Calculated properties

RPBE ΔSCF on r²SCAN+rVV10 geometries predicts that a surface Rh atom (bonded to H and 9 Rh, and to C of the adsorbate; 0.1 Å above the adsorbate-free surface's top heavy atom) beside intact adsorbed CH2 on clean Rh(111) (coverage 1.01 × 10¹⁴ cm⁻²) (remark: at best metastable, as a reacted form is lower) has a Rh 3d5/2 binding energy (referenced to the Fermi level, calibrated to one measured line) of 307.12 eV and a Rh 3d5/2 BE shift from the substrate signal of -0.10 eV.